Mo in Im$\bar{3}$m, substitutional-interstitial Cu-C pair (Cu on the Mo site), cell with 108 lattice sites, defect–defect distance 2.10 Å, 4 bridging host atoms, C 5-fold coordinated to Mo | DFT-r2SCAN (remark: not checked against measurements; the interaction reaches far, so further shells and periodic images may matter) | binding energy E$_{b}$ (positive values indicate an attractive interaction): -0.073 eV